DFT results

Q: What does ωB97X-D3(BJ) give for the SiHF3 + BH3 → SiH2F2 + BH2F TS (ligand exchange, gas phase) (singlet PES)?
A: The d(Si–F) of the breaking bond is 1.79 Å, the Mayer bond index of the breaking Si···F bond is 0.65, the d(B–H) of the breaking bond is 1.28 Å, the Mayer bond index of the breaking B···H bond is 0.58, the d(Si–H) of the forming bond is 1.71 Å and the Mayer bond order (MBO) of the Si–H bond being formed is 0.41.

Q: What does ωB97X-D3(BJ) give for the reactant complex (RC) for the ligand-exchange reaction MoF5 + SiH2Cl2 → MoHF4 + SiHCl2F in the gas phase (S = 1/2)?
A: The d(Si–F) for the bond formed by the reaction is 2.78 Å and the bond order (Mayer) of the Si–F bond formed on going from reactants to products is 0.05.